First-principles data

Nb3Se4(10-10) with an In(110) overlayer was studied in r2SCAN+rVV10, where its interfacial work of separation equals 1.24 J m⁻², its shortest film–substrate distance equals 2.96 Å and its work function difference (film minus the substrate) equals 0.391 eV. ferroelectric orthorhombic ZrO2(100) with a CaCN2(01-12) overlayer was studied in r2SCAN+rVV10, where its interfacial work of separation equals 1.17 J m⁻², its shortest film–substrate distance equals 2.23 Å and its interfacial dipole energy equals -1.30 eV.